DFT results

We ran PBEsol on In2GaAlO6 [Cm] (+3.38% shear strain between [100] and [010]) and found that its energy relative to the unstrained structure is 2.697 meV per atom and its shear stress is 2.106 GPa.

We ran PBE on Tl4Ga4Se6TeS [Amm2] and found that its direction-averaged hole mass mh (harmonic mean) is 0.703 m_0.

We ran PBEsol on SbSe [P6_3/mmc] (remark: doubtful) and found that its N(E) within ~0.2 eV of EF is 0.490 states/eV per atom and its average Fermi velocity is 7.524 10⁵ m/s.

When CuCoNi2 [F-43m] is calculated with PBEsol, the lowest zone-center optical phonon frequency (negative if imaginary) is 206.2 cm⁻¹.

When Li2MnF4 [Cmmm] is calculated with PBEsol (remark: doubtful), the direction-averaged hole mass mh (harmonic mean) is 5.234 m_0.

We ran MACE-MPA-0 (machine-learned potential) on Ga3P2As [P3m1] (remark: without LO-TO splitting) and found that its highest phonon wavenumber at q = 0 (without LO–TO splitting) is 359 cm⁻¹.

When AlPO4 [I-4] is calculated with PBEsol, the calculated minimum direct energy gap is 5.761 eV.

We ran LDA on α-SnO [P4/nmm] ((001) biaxial strain, ε = +1.5%) (remark: without LO-TO splitting) and found that its highest phonon wavenumber at q = 0 (without LO–TO splitting) is 445 cm⁻¹.

We ran PBEsol on Mg6S2Se3Te [P3m1] and found that its electron band mass is 0.21 m_0.

When Nb2AsP [Imm2] (-0.5% uniaxial strain along [100]) is calculated with TPSS (remark: doubtful), the N(E) within ~0.2 eV of EF is 0.177 states/eV per atom.

When BiP3Se2Te4 [Imm2] (at 6 GPa) is calculated with r2SCAN, the largest Se–ligand distance in the first coordination shell is 3.119 Å and the volume strain εV is -10.15 %.

When Al0.5In0.5N (alloy, wurtzite, P63mc) is measured, the optical gap is 2.56 eV (film, sputtered on sapphire, degenerate n-type 10^20-10^21 cm-3, Burstein-Moss shifted). When AlInN2 [R-3m] (on the lattice of ScInN2) is calculated with GW (G₀W₀@PBEsol), the calculated energy band gap is 1.45 eV.

We ran PBE+D3 on InBP2 [R3m] and found that its lowest zone-center optical phonon frequency (negative if imaginary) is 85.62 cm⁻¹.

We ran MS2 on WS [P-6m2] and found that its mean atomic volume is 14.2 Å³/atom.

When ordered Cd0.25Zn0.75O [I-42m] is calculated with TPSS, the ΔEf is -1.30 eV atom⁻¹.

We ran PBE+D3(BJ) on NbMoS4 [P-6m2] ((0001) biaxial strain, ε = +2%) and found that its calculated energy band gap is 0.00 eV.